Computed values

Calculations on amorphous Ge18Ga10S40Te32 with r2SCAN with HSE06's shift (remark: a learned potential made the glass) yield a n at 1550 nm of 2.938.
With r2SCAN with HSE06's shift, we obtain for amorphous As41Se59 (remark: a learned potential made the glass) a n at 1550 nm of 2.903.
With r2SCAN with HSE06's shift, we obtain for amorphous Ge27Si22Sb12Se39 (remark: a learned potential made the glass) a n at 1550 nm of 3.555.
Calculations on amorphous Sb40P15As10Te35 with r2SCAN with HSE06's shift (remark: a learned potential made the glass) yield a n at 1550 nm of 5.263.
With r2SCAN with HSE06's shift, we obtain for amorphous Ag10Se50Te40 (remark: a learned potential made the glass) a n at 1550 nm of 4.272.
With r2SCAN with HSE06's shift, we obtain for amorphous Ge30Se70 (remark: a learned potential made the glass) a n at 1550 nm of 2.399.
With r2SCAN with HSE06's shift, we obtain for amorphous Sb32Ge30Sn8S30 (remark: a learned potential made the glass) a n at 1550 nm of 4.834.
With r2SCAN with HSE06's shift, we obtain for amorphous Ag24Si22S54 (remark: a learned potential made the glass) a n at 1550 nm of 2.280.
Calculations on amorphous Ge20Ga12Te43S25 with r2SCAN with HSE06's shift (remark: a learned potential made the glass) yield a n at 1550 nm of 3.547.
With r2SCAN with HSE06's shift, we obtain for amorphous Ge19Te47S34 (remark: a learned potential made the glass) a n at 1550 nm of 3.298.
With r2SCAN with HSE06's shift, we obtain for amorphous As40Sb30Te30 (remark: a learned potential made the glass) a n at 1550 nm of 5.301.
Calculations on amorphous Sb37Si20Ge13Te30 with r2SCAN with HSE06's shift (remark: a learned potential made the glass) yield a n at 1550 nm of 4.677.
With r2SCAN with HSE06's shift, we obtain for amorphous Ge15As13Sn6Se66 (remark: a learned potential made the glass) a n at 1550 nm of 2.582.
With r2SCAN with HSE06's shift, we obtain for amorphous Ge50Si11Sb9S30 (remark: a learned potential made the glass) a n at 1550 nm of 3.917.
With r2SCAN with HSE06's shift, we obtain for amorphous As26Ge18Se56 (remark: a learned potential made the glass) a n at 1550 nm of 2.832.
Calculations on amorphous Ge42Sb26Se32 with r2SCAN with HSE06's shift (remark: a learned potential made the glass) yield a n at 1550 nm of 4.589.